Task: estimate the LC-ωPBE-D3(BJ)/SMD//B3LYP-D4 with no outer waters result for the aqueous conversion of [WO3(C3H4O3)]²⁻ (distorted trigonal bipyramidal, singlet, ligand bound by 1 alcohol O and 1 carboxyl O) to [WO3(C3H4O3)(H2O)]²⁻ (octahedral, singlet, ligand bound by 1 alcohol O and 1 carboxyl O) (balanced by liquid water; ligand, in any protonation state: L-lactate) (remark: not checked against measurements).
Answer: standard-state Gibbs free energy change (25 °C) 24.8 kJ mol⁻¹

Q: What does r2SCAN-D4/SMD//B3LYP-D4 with no outer waters give for the aqueous conversion of [TeO3]²⁻ (trigonal pyramidal, singlet) to [TeO2(OH)2]²⁻ (seesaw, singlet) (water gained or lost referenced to the liquid) (remark: not checked against measurements)?
A: The standard-state Gibbs free energy change (25 °C) is 9.1 kJ mol⁻¹.

Task: estimate the ωB97M-V/SMD//B3LYP-D4 with no outer waters result for the aqueous conversion of [Sr(NO3)(OH)(H2O)6] (distorted dodecahedral, singlet, ligand bound by 1 O) to [Sr(NO3)(OH)(H2O)4] (capped octahedral, singlet, ligand bound by 2 O) (balanced by liquid water; ligand, in any protonation state: nitrate) (remark: not checked against measurements).
Answer: standard-state Gibbs free energy change (25 °C) -13.6 kJ mol⁻¹

Task: estimate the ωB97M-V/SMD//B3LYP-D4 with 12 explicit outer waters and a learned potential's vibrations result for the aqueous conversion of [Y(C2O4)2(H2O)4]⁻ (dodecahedral, singlet, ligand bound by 4 carboxyl O) to [Y(C2O4)2(H2O)5]⁻ (tricapped trigonal prismatic, singlet, ligand bound by 4 carboxyl O) (balanced by liquid water; ligand, in any protonation state: oxalate) (remark: not checked against measurements; unsure by about 10 kJ/mol).
Answer: standard-state Gibbs free energy change (25 °C) 24.0 kJ mol⁻¹

Q: What does r2SCAN-D4/SMD//B3LYP-D4 with no outer waters give for the aqueous conversion of [Ti(H2PO4)(H2O)5]²⁺ (octahedral, doublet, ligand bound by 1 phosphoryl O, protonated at phosphoryl O ×2) to [Ti(H2PO4)(H2O)6]²⁺ (pentagonal bipyramidal, doublet, ligand bound by 1 phosphoryl O, protonated at phosphoryl O ×2) (balanced by liquid water; ligand, in any protonation state: phosphate) (remark: not checked against measurements)?
A: The standard-state Gibbs free energy change (25 °C) is 16.0 kJ mol⁻¹.

Task: estimate the r2SCAN-D4/SMD//B3LYP-D4 with no outer waters result for the aqueous conversion of [Ca(C4H4O6)(OH)(H2O)4]⁻ (distorted octahedral, singlet, ligand bound by 1 carboxyl O, protonated at alcohol O ×2) to [Ca(C4H3O6)(H2O)4]⁻ (capped trigonal prismatic, singlet, ligand bound by 1 alcohol O, 1 alcohol OH and 1 carboxyl O, protonated at coordinated alcohol O) (balanced by liquid water; ligand, in any protonation state: L-tartrate) (remark: not checked against measurements).
Answer: standard-state Gibbs free energy change (25 °C) 3.0 kJ mol⁻¹

Task: estimate the ωB97M-V/SMD//B3LYP-D4 with no outer waters result for the aqueous conversion of [Mn(C6H4O2)(OH)(H2O)2]⁻ (distorted trigonal bipyramidal, sextet, ligand bound by 2 phenolic O) to [Mn(C6H4O2)(OH)(H2O)]⁻ (tetrahedral, sextet, ligand bound by 2 phenolic O) (balanced by liquid water; ligand, in any protonation state: catecholate) (remark: not checked against measurements).
Answer: standard-state Gibbs free energy change (25 °C) 0.5 kJ mol⁻¹

Q: What does PBE0-D3(BJ)/SMD//B3LYP-D4 with no outer waters give for the aqueous conversion of [Co(C6H4O7)(H2O)3]⁻ (octahedral, singlet, ligand bound by 1 alcohol O and 2 carboxyl O) to [Co(C6H5O7)(OH)(H2O)2]⁻ (octahedral, quintet, ligand bound by 1 alcohol O and 2 carboxyl O, protonated at carboxyl O) (balanced by liquid water; ligand, in any protonation state: citrate) (remark: not checked against measurements)?
A: The standard-state Gibbs free energy change (25 °C) is -7.4 kJ mol⁻¹.